Hf$_{2}$CuAuZn$_{8}$ in Immm by PET-OMAD-S (machine-learned potential) → compression modulus 115 GPa
LaCu2Au in Cmcm by PET-OMat-S (machine-learned potential) → compression modulus 77 GPa
Zr2Co2Au in P4/mbm by DFT-PBEsol → compression modulus 171 GPa
GaTaO4 in I41md by DFT-PBEsol → compression modulus 222 GPa